DFT results

LDA gives Al5CoPt4 (P4/mmm) (on the lattice of Rh4CoAl5) a net magnetic moment μ of 0.04 μB per atom.
r²SCAN gives GaFe3Mg2 (R-3m) a net magnetic moment μ of 1.21 μB per atom.
r²SCAN+SOC gives Ni5Co (C2/m) a net magnetic moment μ of 0.89 μB per atom.
HSE06+D3(BJ) gives MoVS3Se (P3m1) a net magnetic moment μ of 0.16 μB per atom.
GGA-PBEsol gives RuLaCa2O6 (P-1) a net magnetic moment μ of 0.30 μB per atom.
GAM predicts that wurtz-kesterite FeAg2SiS4 (spins up-up-down-down) has a net magnetic moment μ of 0.00 μB per atom.
WC gives CrRuSb2 (Pmc2_1) (spins parallel) a net magnetic moment μ of 0.71 μB per atom.
GGA-PBEsol predicts that VSi2C3 (Cmc2_1) (Cmc21 order with 44% unlike pairs) has a net magnetic moment μ of 0.15 μB per atom.
r²SCAN gives AuPt4Mn5 (P4/mmm) (spins alternating (100) planes) a net magnetic moment μ of 0.00 μB per atom.
MGGAC predicts that MnFeO3 (P2_1/m) has a net magnetic moment μ of 1.40 μB per atom.
LDA gives Pd7Fe (Fm-3m) (+0.75% biaxial strain in the (110) plane) a net magnetic moment μ of 0.62 μB per atom.
MS-B86bl predicts that CrCs2Br6 (Fm-3m) has a net magnetic moment μ of 0.26 μB per atom.
GGA-PBEsol predicts that Ni4PdCo3 (Cm) has a net magnetic moment μ of 1.01 μB per atom.
optB88-vdW gives Al3Ir2Fe (P4/mmm) a net magnetic moment μ of 0.00 μB per atom.
r²SCAN gives BaFeSeO6 (P312) a net magnetic moment μ of 0.22 μB per atom.
r²SCAN gives Al2Co2AuFeTi2 (P-4m2) (-0.75% biaxial strain in the (001) plane) a net magnetic moment μ of 0.00 μB per atom.
r²SCAN gives CoRh3Ru4 (Pm) (-0.8% biaxial strain in the (001) plane) a net magnetic moment μ of 0.31 μB per atom.
r²SCAN+rVV10 predicts that Li5MnPt6 (Immm) (remark: not the ground state) has a net magnetic moment μ of 0.38 μB per atom.
HSE06 gives Pd6FeHf (P4/mmm) (-2.4% biaxial strain in the (001) plane, other dimensions held) a net magnetic moment μ of 0.56 μB per atom.
HSE06 predicts that C14H24N2NiO15P4 (C2/c) (at 1.5 GPa) has a net magnetic moment μ of 0.03 μB per atom.
WC predicts that Mg2V3O8 (C2/m) has a net magnetic moment μ of 0.08 μB per atom.
GGA-PBEsol gives Mn2InYO7 (Imma) a net magnetic moment μ of 0.55 μB per atom.
LAK predicts that ReMnSr2O6 (Fm-3m) (at 8 GPa) (remark: doubtful) has a net magnetic moment μ of 0.14 μB per atom. In experiments on ReMnSr2O6 (double perovskite, P21/c) at ambient pressure, the saturation moment per atom is 0.28 μB (4.2 K, at 5 T).
HLE17 gives MnBa2O3 (P-3m1) a net magnetic moment μ of 0.83 μB per atom.